First-principles data

When the (110) surface plane of La3Ir3Ga2 [Cmcm, no. 63] (7.8 Å film) is calculated with mBEEF, the average DOS within approximately ±0.2 eV of the Fermi level is 0.639 states/eV per atom. We ran HSE06 hybrid DFT on HfNbNiSi2 [C2/m, no. 12] and found that its average DOS within approximately ±0.2 eV of the Fermi level is 0.338 states/eV per atom. We ran r2SCAN meta-GGA on the (001) surface plane of perovskite EuCrO3 (8.0 Å film) (remark: not the ground state; doubtful: a label or description may not fit the structure that was computed) and found that its average DOS within approximately ±0.2 eV of the Fermi level is 0.588 states/eV per atom. When Ti4Mo [I4/m, no. 87] is calculated with HISS, the average DOS within approximately ±0.2 eV of the Fermi level is 1.029 states/eV per atom. We ran r2SCAN meta-GGA on the (110) surface plane of Sc4CoCu3 [P4/mmm, no. 123] (11.2 Å film) and found that its average DOS within approximately ±0.2 eV of the Fermi level is 0.736 states/eV per atom, its DOS spin polarization near EF is 3.64 % and its largest local magnetic moment (spin contribution) is 1.387 μB. When TiAu2Zn2 [Cmcm, no. 63] is calculated with HSEsol, the average DOS within approximately ±0.2 eV of the Fermi level is 0.313 states/eV per atom. We ran r²SCAN+rVV10 on the (110) surface plane of Y5NiSe4 [I4/m, no. 87] (12.6 Å film) and found that its average DOS within approximately ±0.2 eV of the Fermi level is 0.731 states/eV per atom. We ran r2SCAN meta-GGA on the (100) surface of Pt8Sn [I4/mmm] (8.4 Å film) (remark: doubtful) and found that its average DOS within approximately ±0.2 eV of the Fermi level is 1.116 states/eV per atom. We ran HSE06 hybrid DFT on the (110) surface plane of MnIrCoAl [F-43m, no. 216] (6.2 Å film) and found that its average DOS within approximately ±0.2 eV of the Fermi level is 0.260 states/eV per atom, its DOS spin polarization near EF is 6.74 % and its largest local magnetic moment (spin contribution) is 4.138 μB. When CoNiCu3Al5 [P4mm, no. 99] is calculated with DFT (PBEsol), the average DOS within approximately ±0.2 eV of the Fermi level is 0.271 states/eV per atom, the DOS spin polarization near EF is -10.80 % and the largest local magnetic moment (spin contribution) is 0.508 μB. When Cu2P [P4/nmm, no. 129] is calculated with DFT (PBEsol), the average DOS within approximately ±0.2 eV of the Fermi level is 0.316 states/eV per atom. When the (10-10) surface of Mg2Rh [P-62m] (19.4 Å film) is calculated with r2SCAN meta-GGA, the average DOS within approximately ±0.2 eV of the Fermi level is 0.328 states/eV per atom. When the (010) surface plane of ZrInSb2 [Amm2, no. 38] (4.0 Å film) is calculated with r2SCAN meta-GGA, the average DOS within approximately ±0.2 eV of the Fermi level is 0.833 states/eV per atom. When Sr3CaZn2 [P4/mmm] is calculated with optB88-vdW, the average DOS within approximately ±0.2 eV of the Fermi level is 0.678 states/eV per atom. When the (100) surface of TaNiSi [Pnma] (9.2 Å film) is calculated with HSE06 hybrid DFT, the average DOS within approximately ±0.2 eV of the Fermi level is 0.641 states/eV per atom. We ran WC on the (0001) surface of Ir3Rh [P63/mmc] (4.4 Å film) and found that its average DOS within approximately ±0.2 eV of the Fermi level is 1.494 states/eV per atom. When the (11-20) surface plane of CrWN2 [R3m, no. 160] (4.3 Å film) is calculated with r2SCAN meta-GGA (remark: not the ground state), the average DOS within approximately ±0.2 eV of the Fermi level is 0.499 states/eV per atom and the DOS spin polarization near EF is 40.00 %. When the (001) surface of TiCu4 [Pnma] (19.2 Å film) is calculated with HSE06 hybrid DFT, the average DOS within approximately ±0.2 eV of the Fermi level is 0.356 states/eV per atom. We ran BLYP on the (100) surface plane of SrIr2Si2 [P4/nmm, no. 129] (6.2 Å film) and found that its average DOS within approximately ±0.2 eV of the Fermi level is 0.453 states/eV per atom. When the (11-20) surface plane of LaYGeSe [R3m, no. 160] (6.3 Å film) is calculated with DFT (PBEsol), the average DOS within approximately ±0.2 eV of the Fermi level is 0.886 states/eV per atom. When the (110) surface of ScZrZn2 [P4/mmm] (6.9 Å film) is calculated with r2SCAN meta-GGA, the average DOS within approximately ±0.2 eV of the Fermi level is 1.047 states/eV per atom. When La2Ni2Ag [P4/mbm, no. 127] is calculated with r2SCAN meta-GGA, the average DOS within approximately ±0.2 eV of the Fermi level is 0.662 states/eV per atom. When the (10-10) surface plane of Hf3Ti3Ge2Si [P-62m, no. 189] (6.0 Å film) is calculated with optB86b-vdW, the average DOS within approximately ±0.2 eV of the Fermi level is 1.382 states/eV per atom. We ran r2SCAN meta-GGA on the (001) surface of MnCo8 [I4/mmm] (5.2 Å film) and found that its average DOS within approximately ±0.2 eV of the Fermi level is 0.680 states/eV per atom, its DOS spin polarization near EF is -55.81 % and its largest local magnetic moment (spin contribution) is 3.996 μB.